formula; space group; case; functional; remark; substitution energy [eV]
LaY₂Ga₆; P3̄1m, trigonal; aluminum on the gallium site, 1-in-18 replacement; DFT-LDA; doubtful: it includes the strain energy of another functional's geometry; 0.35
Zr₆FeSb₂; P31m, trigonal; tantalum on the zirconium site (14-fold site), 1-in-18 replacement; MS-PBEl; doubtful: it includes the strain energy of another functional's geometry; 0.43
Ru2IrCuAl2; P4/mmm; Au substituting for Ru, 1 in 8; SevenNet-0 (machine-learned potential); -; -0.83
MgTiCu₄In₂; P4/mmm, tetragonal; scandium on the titanium site, 1-in-4 replacement; DFT (PBEsol); -; -0.64